Calculated properties

Q: What does PBEsol give for a (110) slab of tetragonal Sc-Pd-Cu compound Sc₂PdCu (P4/mmm) (4.6 Å thin film)?
A: The surface energy is 1.34 J/m2.

Task: estimate the r2SCAN+D3(BJ) result for a (010) slab of monoclinic yttrium niobium oxide YNb₂O₆ (C2/m) (3.8 Å thin film).
Answer: surface energy 0.98 J/m2

Q: What does PBEsol give for a (112̄0) slab of hexagonal In-Sn compound InSn₃ (P6̄m2) (6.6 Å thin film)?
A: The surface energy is 0.38 J/m2.

Q: What does optB88-vdW give for the (110) surface of PdPt3Ge2 (Pmc21) (9.9 Å film) (remark: doubtful: it includes the strain energy of another functional's geometry)?
A: The surface energy is 1.36 J/m2.

Task: estimate the r2SCAN result for a (101̄0) slab of trigonal lanthanum bismuth selenide La₃Bi₂Se (P3̄m1) (11.7 Å thin film).
Answer: surface energy 1.25 J/m2

Task: estimate the r2SCAN+rVV10 result for a (100) slab of monoclinic copper(II) hexafluorozirconate (CuZrF₆) (C2/m) (8.6 Å thin film) (remark: doubtful: it includes the strain energy of another functional's geometry).
Answer: surface energy 0.77 J/m2

Q: What does HSE06 give for the (001) surface of Cu3Nb2O8 (P-1) (17.3 Å film) (remark: not the ground state)?
A: The surface energy is 0.84 J/m2.

Q: What does r2SCAN give for the (11-20) surface of Co3CuAl2 (P3m1) (6.5 Å film) (remark: doubtful)?
A: The surface energy is 1.76 J/m2.

Q: What does PBEsol give for a (010) slab of orthorhombic uranium diarsenide (UAs₂) (Pnma) (5.7 Å thin film)?
A: The surface energy is 1.27 J/m2.

Q: What does HSE06 give for a (110) slab of orthorhombic titanium zinc oxide Ti₂ZnO (Cmcm) (8.7 Å thin film) (remark: doubtful: it includes the strain energy of another functional's geometry)?
A: The surface energy is 1.76 J/m2.

Q: What does r2SCAN give for the (110) surface of Sc3Au2Cu (P4/mmm) (11.7 Å film)?
A: The surface energy is 1.29 J/m2.

Q: What does r2SCAN give for the (010) surface of CoAsS (Pca21) (16.5 Å film)?
A: The surface energy is 1.40 J/m2.

Q: What does PET-OMat-S (machine-learned potential) give for the (010) surface of HfZr2Ti2N5 (Immm) (8.9 Å film)?
A: The surface energy is 1.11 J/m2.

Task: estimate the HSE06 result for a (110) slab of tetragonal Ba-Ca-Zn compound BaCaZn (P4/nmm) (10.9 Å thin film) (remark: doubtful: it includes the strain energy of another functional's geometry).
Answer: surface energy 0.41 J/m2

Task: estimate the r2SCAN result for a (010) slab of monoclinic yttrium cobalt telluride Y₃CoTe (P2₁/m) (3.9 Å thin film) (remark: doubtful: it includes the strain energy of another functional's geometry).
Answer: surface energy 1.05 J/m2

Q: What does HISS give for a (101̄0) slab of rhombohedral magnesium carbodiimide (MgCN₂) (R3̄m) (5.6 Å thin film) (remark: doubtful: it includes the strain energy of another functional's geometry)?
A: The surface energy is 1.15 J/m2.